Simulation summary

We ran sX-LDA on ZrSn2S5Se (P3m1, no. 156) (+1.6% biaxial strain in the (0001) plane, other dimensions held) and found that its theoretical smallest direct gap is 1.788 eV, its energy relative to the unstrained cell is 5.771 meV/atom and its mean in-plane stress, positive in tension is 2.573 GPa.

We ran optPBE-vdW on Li2PbGeTeS2Se (Cm) and found that its energy of formation is -0.78 eV/atom.

We ran r2SCAN on Sc2HfZn intermetallic (P4/mmm, no. 123) and found that its volume is 20.9 Å³/atom.

When BeAg2SnTe4 (I-4) is calculated with MACE-MPA-0 (machine-learned potential), the shear modulus (Hill average) is 14.02 GPa, the Young's modulus (Hill average) is 37.70 GPa, the elastic constant C11 is 51.39 GPa, the elastic constant C12 is 34.78 GPa, the elastic constant C13 is 34.94 GPa and the elastic constant C33 is 50.92 GPa.

When Cu2ZrP2 (P-3m1) is calculated with HSE12, the theoretical band gap is 0.00 eV.

We ran r2SCAN+D3(BJ)-ATM on Ta2AgCl12 (P-1) and found that its volume is 25.5 Å³/atom.

We ran rVV10 on CuC4N2H4Cl2 (C2/m, no. 12) (at 6 GPa) and found that its largest spin moment on one atom is 0.536 μB.

When Sc8Zr2ZnHg (I4/mmm) (-2% uniaxial strain along [110]) is calculated with r2SCAN, the lattice constant a is 4.535 Å, the lattice constant c is 26.68 Å, the density is 4.892 g/cm³, the mean distance to the nearest neighbour is 3.074 Å, the shortest distance from Zn to its first shell of neighbours is 2.966 Å and the longest distance from Zn to its first shell of neighbours is 3.231 Å.

We ran PBEsol on the indium gallium aluminum phosphide In3GaAl2P6 (Pmm2, no. 25) (remark: without LO-TO splitting) and found that its top optical phonon is 418 cm-1.

We ran SOGGA11 on Li2CdSnTe4 (I-4) and found that its volume is 34.1 Å³/atom.

When TiCo3B (Pm-3m) is calculated with r2SCAN (remark: without LO-TO splitting), the top optical phonon is 745 cm-1.

When Pb7SnS8 (Fm-3m) is calculated with HSE06, the theoretical band gap is 0.40 eV.